First-principles data

LDA on r2SCAN+rVV10 geometries run on free-standing Hf0.5Zr0.5O2 slab (parent phase: non-polar orthorhombic Pbcn, orientation: (001), cation layers: 4), Miller indices referred to a 5.0 × 5.7 × 5.2 Å cell, alternating Hf and Zr planes, clean surface (remark: not checked against measurements) finished: E_surf (mean of both faces) = 1.79 J m-2, relative energy with the bulk monoclinic (P21/c) phase set to zero = 981.0 meV per cation, parent-crystal ΔE vs. bulk monoclinic (P21/c) = 194.3 meV per cation, absolute vacuum-level difference between the two surfaces = 0.00 eV